Calculated properties

## Si4 Sn1 (C2/m)
PET-OMat-S (machine-learned potential) results
GH: 44.55 GPa
Young's modulus E in the Hill approximation: 110.9 GPa
Poisson's ratio (Hill): 0.245
empirically estimated Vickers hardness: 6.726 GPa
polycrystalline longitudinal sound velocity: 6.287 km s⁻¹
vt (polycrystal): 3.653 km s⁻¹